DFT results

Crystal  Space group  System  Method  Remark  Surface formation energy [J/m2]
double perovskite barium calcium tungstate  Fm-3m  (110) slab, slab thickness = 8.9 Å  r2SCAN+rVV10  -  1.30
tetragonal Ni8Al  I4/mmm  (001) slab, slab thickness = 7.0 Å  LDA  doubtful: it includes the strain energy of another functional's geometry  3.17
trigonal TlSbTeO6  P312  (11-20) slab, slab thickness = 10.6 Å  PBEsol  -  0.80
orthorhombic VMo3  Immm  (010) slab, slab thickness = 8.7 Å  HSE12s  doubtful: it includes the strain energy of another functional's geometry  3.28
orthorhombic Ca2CdSb2  Cmc21  (010) slab, slab thickness = 8.6 Å  r²SCAN  -  0.62
tetragonal YZrBi  I4/mmm  (100) slab, slab thickness = 6.4 Å  SevenNet-0 (machine-learned potential)  -  0.90
InHBr  C2/m  (001) surface, 8.9 Å film  HSE06  doubtful: it includes the strain energy of another functional's geometry  0.05
full-Heusler Rh2NiSn  -  (110) slab, slab thickness = 4.3 Å  HSE06  doubtful: it includes the strain energy of another functional's geometry  1.33